Compound  Symmetry  Functional  Remark  B/G  Longitudinal sound velocity [km s⁻¹]  Speed of sound (transverse waves) [km s⁻¹]  Debye-averaged speed of sound [km s⁻¹]  θD [K]  Minimum lattice thermal conductivity [W/(m K)]
Sb2O3  Pccn  DFT (r2SCAN)  -  0.98  3.17  2.08  2.28  264  0.61
orthorhombic Ag2 Sb1 Te3  #71  r²SCAN+rVV10  metallic, and in good metals electrons carry most of the heat  2.68  3.51  1.75  1.97  197  0.44
monoclinic zinc azide (Zn(N3)2)  #14  r²SCAN+rVV10  -  2.30  4.12  2.16  2.42  304  0.84
trigonal Ca1 O6 Te1 Zr1  #163  DFT (r2SCAN)  -  2.02  5.99  3.27  3.65  455  1.2